First-principles data

* cubic NiSc (Pm-3m, #221), r²SCAN geometry: HSE06 hybrid DFT mean Fermi velocity 7.93 ×10⁵ m/s
* hexagonal Re2Hf (P63/mmc, #194), r²SCAN geometry: GGA-PBEsol mean Fermi velocity 4.05 ×10⁵ m/s
* Pd7P3 (R-3), r2SCAN structure: LAK mean Fermi velocity 3.93 ×10⁵ m/s
* cubic PtCaSi (P213, #198), r²SCAN geometry: GGA-PBEsol mean Fermi velocity 5.85 ×10⁵ m/s
* cubic Ir3Ge7 (Im-3m, #229), r²SCAN geometry: r2SCAN meta-GGA mean Fermi velocity 4.15 ×10⁵ m/s
* orthorhombic AlY2Ge3 (Pnma, #62), structure optimized with r2SCAN, axes chosen so that c > a > b: r2SCAN with spin–orbit coupling mean Fermi velocity 4.67 ×10⁵ m/s
* orthorhombic Sn4Ir (Ccce, #68), r2SCAN-relaxed structure, c < a < b: GGA-PBEsol mean Fermi velocity 7.20 ×10⁵ m/s
* shandite-type Tl2Pd3S2, r²SCAN geometry: LAK mean Fermi velocity 4.04 ×10⁵ m/s
* orthorhombic VZrP (Pnma, #62), structure optimized with r2SCAN, axes chosen so that c > a > b: r2SCAN with spin–orbit coupling mean Fermi velocity 3.31 ×10⁵ m/s
* L10 PdZn (P4/mmm), r2SCAN structure: LAK mean Fermi velocity 12.4 ×10⁵ m/s
* tetragonal Cu2As (P4/nmm, #129), r²SCAN geometry: HSE06 hybrid DFT mean Fermi velocity 10.1 ×10⁵ m/s
* W2NiB2 (Immm), r2SCAN structure, axes a < b < c: r2SCAN with spin–orbit coupling mean Fermi velocity 3.41 ×10⁵ m/s
* NiAs-type BiRh, r²SCAN geometry: r2SCAN with spin–orbit coupling (remark: the lattice has imaginary phonons at 295 K in one or more functionals) mean Fermi velocity 6.79 ×10⁵ m/s
* orthorhombic GaPt2 (Pmma, #51), relaxed using the r2SCAN functional, b the shortest axis and a the longest: LAK mean Fermi velocity 4.12 ×10⁵ m/s
* rhombohedral Ni12YB6 (R-3m, #166), r²SCAN geometry: r2SCAN meta-GGA mean Fermi velocity 3.13 ×10⁵ m/s
* hexagonal Ta5N6 (P63/mcm, #193), r²SCAN geometry: GGA-PBEsol mean Fermi velocity 3.42 ×10⁵ m/s